First-principles data

Formula, Symmetry, System, Theory, Remark, Result
Ti2CN, "P4/mmm, no. 123", uniaxially strained by -1% along [100], PBEsol, -, "density of states at the Fermi level 0.303 states/eV per atom; mean Fermi velocity 6.142 10⁵ m/s; energy relative to the unstrained cell 1.516 meV/atom; uniaxial stress, positive in tension -5.043 GPa"
Hf3Zr2N5, C2/m, -0.8% uniaxial strain along [001], PBEsol, -, density of states at the Fermi level 0.308 states/eV per atom
B1 CdTe, -, "under biaxial strain of +1% in the (001) plane, other dimensions fixed", LDA, doubtful, density of states at the Fermi level 0.522 states/eV per atom
YCd2Si2, "P-3m1, no. 164", -, LDA, -, density of states at the Fermi level 0.354 states/eV per atom
LaGa2, "P6/mmm, no. 191", -, PBEsol, -, density of states at the Fermi level 0.529 states/eV per atom; mean Fermi velocity 4.866 10⁵ m/s
Ta2Si, "I4/mcm, no. 140", -, LDA, -, density of states at the Fermi level 0.528 states/eV per atom
LaAgO2, "P-6m2, no. 187", -, PBEsol+D3, -, density of states at the Fermi level 0.074 states/eV per atom
A15 Mo3Ge, "Pm-3n, no. 223", -, r2SCAN, -, density of states at the Fermi level 0.399 states/eV per atom
Pr2CoTiO6, "Fm-3m, no. 225", -, rev-vdW-DF2+U, -, density of states at the Fermi level 1.489 states/eV per atom; spin polarisation near the Fermi level 93.14 %; largest spin moment on one atom 2.284 μB
cubic TaC, -, -, PBEsol, -, density of states at the Fermi level 0.315 states/eV per atom; mean Fermi velocity 9.829 10⁵ m/s
Ni2AgSn, "Fm-3m, no. 225", -, r2SCAN, -, density of states at the Fermi level 0.528 states/eV per atom; mean Fermi velocity 6.665 10⁵ m/s
RuSi2, Fm-3m, on the lattice of CoSi2, r2SCAN, -, density of states at the Fermi level 0.633 states/eV per atom
PO2, "Fm-3m, no. 225", -, PBEsol, -, density of states at the Fermi level 0.357 states/eV per atom; mean Fermi velocity 5.167 10⁵ m/s
TaWCN, "P3m1, no. 156", -, PBE, -, density of states at the Fermi level 0.190 states/eV per atom
RuBN2, P-6m2, on the lattice of FeBN2, rVV10, -, density of states at the Fermi level 0.190 states/eV per atom; mean Fermi velocity 7.155 10⁵ m/s
CdCu3O4, Pm, at 10 GPa, revPBE+D3(BJ), -, density of states at the Fermi level 0.527 states/eV per atom
ordered ReS1.5Se0.5, "P3m1, no. 156", -, PBE, -, density of states at the Fermi level 0.950 states/eV per atom; largest spin moment on one atom 0.000 μB
body-centered cubic Sn, -, at p = 0.5 GPa, SCAN, -, density of states at the Fermi level 0.567 states/eV per atom; mean Fermi velocity 15.37 10⁵ m/s
Ti2S3O, "Amm2, no. 38", "+1.6% strain along the [010] axis, no transverse cell relaxation", PBEsol, -, "density of states at the Fermi level 0.073 states/eV per atom; energy relative to the unstrained cell 2.772 meV/atom; uniaxial stress, positive in tension 3.556 GPa"
antiperovskite Fe3NiN, -, -, revTPSS, -, density of states at the Fermi level 0.792 states/eV per atom; spin polarisation near the Fermi level -64.49 %; largest spin moment on one atom 2.407 μB
CePd2Si2, "I4/mmm, no. 139", (001) plane strained biaxially by -2.4%, LAK, -, density of states at the Fermi level 0.941 states/eV per atom
RhCo, "P-6m2, no. 187", (11-20) plane strained biaxially by +1.5%, PBE, -, "density of states at the Fermi level 1.013 states/eV per atom; mean Fermi velocity 3.764 10⁵ m/s; spin polarisation near the Fermi level -36.59 %; largest spin moment on one atom 1.980 μB; energy relative to the unstrained cell 7.722 meV/atom; mean in-plane stress, positive in tension 6.308 GPa"
NbMoSe3S, "P3m1, no. 156", (0001) plane strained biaxially by -3%, PBE+D3(BJ), -, "density of states at the Fermi level 0.509 states/eV per atom; energy relative to the unstrained cell 25.14 meV/atom; mean in-plane stress, positive in tension -7.029 GPa"
Bi2SbS3, "P-3m1, no. 164", -, PBE, doubtful, density of states at the Fermi level 0.524 states/eV per atom
Sn4CuAu3, "P-3m1, no. 164", -, PBE, -, density of states at the Fermi level 0.346 states/eV per atom
PtRu2GaAl2, "Cmmm, no. 65", at p = 7.5 GPa, r2SCAN, -, density of states at the Fermi level 0.195 states/eV per atom
Fe2CoNi, "P4/mmm, no. 123", -, PBE, -, density of states at the Fermi level 1.048 states/eV per atom; mean Fermi velocity 3.163 10⁵ m/s; spin polarisation near the Fermi level -45.60 %; largest spin moment on one atom 2.562 μB
PbSnCS, "P3m1, no. 156", -, SCAN, -, density of states at the Fermi level 0.050 states/eV per atom
GaAlNAs, P3m1, "-3% biaxial strain in the (0001) plane, other dimensions held", LAK, doubtful, density of states at the Fermi level 0.101 states/eV per atom
SnGe, P63/mmc, -, PBEsol, -, density of states at the Fermi level 0.519 states/eV per atom; shear modulus (Hill average) 13.64 GPa; Young's modulus (Hill average) 37.66 GPa; energy relative to the C2/m structure 59.50 meV/atom
Sn2Si2Ge3C, "Fmm2, no. 42", -, PBE, -, density of states at the Fermi level 0.019 states/eV per atom
1T-TiSSe, P3m1, -, rVV10, -, density of states at the Fermi level 0.215 states/eV per atom; mean Fermi velocity 2.903 10⁵ m/s